[HSE] wurtzite AlN (space group P6₃mc), Li_{Al}-C_{N}, lowest-energy structure taken separately for each charge (remark: not checked against measurements): algebraically smallest eigenvalue of Pij, the elastic dipole tensor, in the -1 charge state with EF at the valence-band edge (positive if the crystal expands) = -4.0 eV, elastic dipole tensor, middle principal component, q = -1, EF at VBM, positive if the defect expands the lattice = 16.1 eV, elastic dipole tensor, max. principal value (q = -1, EF at VBM, > 0 for expansion) = 16.1 eV
[DD-r2SCAN] hexagonal La2O3 (space group P-3m1), Co on La's site, in its lowest form at each charge (remark: the supercell may bias an open shell's anisotropy; not checked against measurements): lowest eigenvalue of the elastic dipole tensor in charge state 0 (positive for lattice expansion) = -9.3 eV, median of the three elastic dipole tensor eigenvalues for the defect with charge 0 (positive when the crystal tends to expand) = -8.4 eV, largest principal value of the elastic dipole tensor in charge state 0 (positive for lattice expansion) = 0.9 eV
[r²SCAN] quartz (O₂Si) (space group P3₂21), V_{O}-P_{Si}, lowest-energy structure taken separately for each charge (remark: the supercell may bias an open shell's anisotropy; not checked against measurements): lowest eigenvalue of the elastic dipole tensor in charge state 0 (positive for lattice expansion) = -4.5 eV, median of the three elastic dipole tensor eigenvalues for the defect with charge 0 (positive when the crystal tends to expand) = -2.0 eV, largest principal value of the elastic dipole tensor in charge state 0 (positive for lattice expansion) = 2.5 eV
[DD-r2SCAN] beta-N₄Si₃ (space group P6₃/m), P_{Si}-C_{Si}, lowest-energy structure taken separately for each charge (remark: not checked against measurements): algebraically smallest eigenvalue of Pij, the elastic dipole tensor, in the -1 charge state with EF at the valence-band edge (positive if the crystal expands) = -13.6 eV, elastic dipole tensor, middle principal component, q = -1, EF at VBM, positive if the defect expands the lattice = -13.4 eV, elastic dipole tensor, max. principal value (q = -1, EF at VBM, > 0 for expansion) = 0.5 eV
[r²SCAN] wurtzite GaN (space group P6₃mc), P_{N}-F_{N}, lowest-energy structure taken separately for each charge (remark: not checked against measurements): lowest eigenvalue of the elastic dipole tensor in charge state 0 (positive for lattice expansion) = 13.2 eV, median of the three elastic dipole tensor eigenvalues for the defect with charge 0 (positive when the crystal tends to expand) = 26.7 eV, largest principal value of the elastic dipole tensor in charge state 0 (positive for lattice expansion) = 32.1 eV
[HSE] c-BN, V_{N} center, lowest-energy structure taken separately for each charge (remark: not checked against measurements): algebraically smallest eigenvalue of Pij, the elastic dipole tensor, in the -1 charge state with EF at the valence-band edge (positive if the crystal expands) = -13.7 eV, elastic dipole tensor, middle principal component, q = -1, EF at VBM, positive if the defect expands the lattice = -13.7 eV, elastic dipole tensor, max. principal value (q = -1, EF at VBM, > 0 for expansion) = 18.9 eV
[r²SCAN] B20 CoSi, Ta_{Co} center (remark: not checked against measurements): minimum principal component of the elastic dipole tensor (positive = expansive) = 20.6 eV, intermediate eigenvalue of the elastic dipole tensor (positive for lattice expansion) = 20.6 eV, maximum eigenvalue of the elastic dipole tensor Pij (positive = expansive) = 26.3 eV
[DD-r2SCAN] orthorhombic HfO₂ (space group Pca2₁), Oᵢ-Hᵢ, lowest-energy structure taken separately for each charge (remark: not checked against measurements): algebraically smallest eigenvalue of Pij, the elastic dipole tensor, in the -3 charge state with EF at the valence-band edge (positive if the crystal expands) = 4.5 eV, elastic dipole tensor, middle principal component, q = -3, EF at VBM, positive if the defect expands the lattice = 19.1 eV, elastic dipole tensor, max. principal value (q = -3, EF at VBM, > 0 for expansion) = 27.2 eV
[r²SCAN] 4H-CSi (space group P6₃mc), Hᵢ-B_{C}, lowest-energy structure taken separately for each charge (remark: not checked against measurements): lowest eigenvalue of the elastic dipole tensor in charge state 0 (positive for lattice expansion) = 5.7 eV, median of the three elastic dipole tensor eigenvalues for the defect with charge 0 (positive when the crystal tends to expand) = 10.2 eV, largest principal value of the elastic dipole tensor in charge state 0 (positive for lattice expansion) = 11.1 eV
[r²SCAN] monoclinic O₂Zr, Oᵢ-Oᵢ, lowest-energy structure taken separately for each charge (remark: not checked against measurements): algebraically smallest eigenvalue of Pij, the elastic dipole tensor, in the +2 charge state with EF at the valence-band edge (positive if the crystal expands) = 4.1 eV, elastic dipole tensor, middle principal component, q = +2, EF at VBM, positive if the defect expands the lattice = 12.4 eV, elastic dipole tensor, max. principal value (q = +2, EF at VBM, > 0 for expansion) = 15.4 eV
[HSE] monoclinic GaInO₄Zn (space group P2/m), Li_{Zn}-Al_{Zn}, no cation disorder, lowest-energy defect geometry at each charge (remark: the supercell may bias an open shell's anisotropy; not checked against measurements): algebraically smallest eigenvalue of Pij, the elastic dipole tensor, in the +1 charge state with EF at the valence-band edge (positive if the crystal expands) = -9.4 eV, elastic dipole tensor, middle principal component, q = +1, EF at VBM, positive if the defect expands the lattice = -7.1 eV, elastic dipole tensor, max. principal value (q = +1, EF at VBM, > 0 for expansion) = -0.2 eV
[r²SCAN] fluorite-type NiSi₂, Hf_{Ni} center (remark: not checked against measurements): minimum principal component of the elastic dipole tensor (positive = expansive) = 22.5 eV, intermediate eigenvalue of the elastic dipole tensor (positive for lattice expansion) = 24.0 eV, maximum eigenvalue of the elastic dipole tensor Pij (positive = expansive) = 24.0 eV